First-principles data

[HSE06 on a learned potential's paths] delafossite silver indium oxide (R-3m, #166), migration of the silver interstitial, ion charge: 1, path: the easiest: migration energy ΔEm = 0.02 eV
[r²SCAN+rVV10 with HSE06 band edges] hexagonal antiperovskite Ba3SbN, carbon-for-antimony substitution, at the allowed chemical potentials that minimize its formation energy: defect formation energy with EF halfway between the VBM and CBM = 3.53 eV
[HSE06 hybrid DFT] Ca4Al2Si2O11 (C2), Al on Ca's site, site 4c at 0.24 0.51 0.22: (0/+) thermodynamic transition level above the valence band edge = 5.17 eV, (0/+) thermodynamic transition level below the conduction band edge = 1.40 eV, (-/0) thermodynamic transition level above the valence band edge = 5.21 eV, (-/0) thermodynamic transition level below the conduction band edge = 1.36 eV
[r2SCAN meta-GGA] (103) tetragonal BaNi2P2 surface (I4/mmm, #139), outermost layer Ni, subsurface BaP2: E_vac − EF = 3.53 eV
[r2SCAN meta-GGA] (001) tetragonal Tb2BiO2 surface (I4/mmm, #139), outermost layer a half-occupied layer of Bi, subsurface Tb: Δz of surface Bi (positive away from the slab center) = -0.05 angstrom
[r2SCAN meta-GGA] (ScxIn1−x)2Ge2O7 (x = 0.75) (C2/m, #12), disordered solid solution: heat of formation = -2.53 eV per atom
[r²SCAN with HSE06 band edges] tetragonal indium(II) oxide (I4/mmm, #139), sulfur-for-oxygen substitution, at the allowed chemical potentials that minimize its formation energy: defect formation energy with EF halfway between the VBM and CBM = 1.65 eV
[r2SCAN meta-GGA] (10-1) double perovskite Ca2InNbO6 surface, outermost layer O, subsurface O, O and Ca, from the bulk band edges: conduction band minimum below the vacuum level = 2.67 eV
[HSE06 hybrid DFT] chalcopyrite InAlAs2 (I-42d), (110) surface, ending in As over InAl, from the bulk band edges: conduction band minimum below the vacuum level = 3.89 eV
[r2SCAN meta-GGA] orthorhombic Y3Sn4 (Cmcm, #63): nearest-neighbour Sn–Sn distance = 2.93 angstrom, shortest Y–Sn distance = 3.05 angstrom
[r²SCAN with HSE06 band edges] B-tantalum(V) oxide (C2/c, #15), ruthenium-for-tantalum substitution, at the allowed chemical potentials that minimize its formation energy (remark: further charges may be stable): defect formation energy with EF halfway between the VBM and CBM = 1.10 eV
[r²SCAN with HSE06 band edges] spinel Sn3N4 (Fd-3m), interstitial Sn (remark: further charges may be stable): (0/+) thermodynamic transition level below the conduction band edge = 0.01 eV
[r²SCAN+U] Sr3Fe2O5 (Immm), (101) surface, ending in half a plane of Sr over Sr and O, from the bulk band edges: conduction band minimum below the vacuum level = 0.42 eV
[DD-RSH-CAM] triclinic Cu6As4S9 (P1, #1), antisite copper on the arsenic sublattice, 1a site at (0.26, 0.75, 1.0) (remark: further charges may be stable): (2-/-) thermodynamic transition level above the valence band edge = 0.91 eV, (2-/-) thermodynamic transition level below the conduction band edge = 0.37 eV
[r2SCAN meta-GGA] B-type Sc2O3 (C2/m), (100) surface, ending in half a plane of O over ScO: E_surf = 1.20 J/m2
[r²SCAN+U] LaCrO3 (R-3c), (10-11) surface, ending in half a plane of LaO over O, from the bulk band edges: E_vac − E_VBM = 4.20 eV
[r2SCAN meta-GGA] MnIr6Al5 (Cmmm), (001) surface, ending in half a plane of MnAl2 over 3 Ir: E_surf = 2.77 J/m2
[r2SCAN meta-GGA] (001) orthorhombic ErPtAl surface (Pnma, #62), outermost layer Er, subsurface Pt: Δz of surface Er (positive away from the slab center) = -0.08 angstrom
[r²SCAN+rVV10 with HSE06 band edges] tetragonal zinc aluminum telluride (I-4, #82), neodymium-for-zinc substitution: zero-phonon line (ZPL) for hole capture at q = 0 = 1.76 eV, Franck-Condon shift dFC for capture of a hole by a center of charge 0 = 0.40 eV, avg. phonon energy (h⁺ capture at q = 0) = 22 meV, classical energy barrier for hole capture by multiphonon emission at charge 0 = 1.14 eV, PL peak position for radiative hole capture by the 0 charge state = 1.36 eV, emission bandwidth at room temperature for hole capture by a center of charge 0 = 0.35 eV
[HSE06 hybrid DFT] monoclinic ordered Hf0.5Zr0.5O2 (Pc, #7), gallium-for-hafnium substitution paired with a lanthanum-for-hafnium substitution, ordered arrangement of the alloy atoms (remark: the host may rearrange around Ga_Hf–La_Hf(+1); a lower state of Ga_Hf–La_Hf(+1) may be missing; the host may rearrange around La_Hf(+1)): E_bind (positive if bound) for (Ga_{Hf}-La_{Hf})[+] formed from Ga_{Hf}[0] + La_{Hf}[+] = 1.59 eV
[r2SCAN meta-GGA] orthorhombic hafnium dioxide (Pca2_1, #29), scandium-for-hafnium substitution paired with a tantalum-for-hafnium substitution (remark: some electrons of Sc_Hf–Ta_Hf(-6) may be the host's own; Sc_Hf–Ta_Hf(-6) may not be converged; some electrons of Ta_Hf(-5) may be the host's own; Ta_Hf(-5) may not be converged): E_bind (positive if bound) for (Sc_{Hf}-Ta_{Hf})[6-] formed from Sc_{Hf}[-] + Ta_{Hf}[5-] = -0.64 eV
[HSE06 hybrid DFT] spinel MnFe2O4 (Fd-3m), (100) surface, ending in half a plane of Mn over 2 O, from the bulk band edges: conduction band minimum below the vacuum level = 3.79 eV
[HSE06 hybrid DFT] rutile germanium oxide (P4_2/mnm, #136), arsenic-for-germanium substitution paired with a fluorine-for-oxygen substitution: metastable (+/2+) thermodynamic transition level above the valence band edge = 2.89 eV, metastable (+/2+) thermodynamic transition level below the conduction band edge = 0.85 eV, metastable (0/+) thermodynamic transition level above the valence band edge = 2.52 eV, metastable (0/+) thermodynamic transition level below the conduction band edge = 1.22 eV
[HSE06 hybrid DFT] (101) orthorhombic monocalcium ferrite surface (Pnma, #62), outermost layer O (out of FeO), subsurface O, Fe (out of FeO) and Ca, from the bulk band edges: conduction band minimum below the vacuum level = 4.48 eV